When a surface Mo atom (bonded to 10 Mo, and to 2 O of the adsorbate; 0.1 Å above the adsorbate-free surface's top heavy atom) beside intact adsorbed hexafluoroacetylacetone (enol) on bare Mo(110) (coverage 0.89 per nm²) is calculated with PBEsol ΔSCF on r2SCAN+rVV10 geometries (remark: its lab check passed, but had no case like this), the Mo 3d5/2 BE (vs. EF, one-point calibration to experiment) is 228.01 eV and the ΔBE(Mo 3d5/2) vs. the substrate peak is 0.11 eV.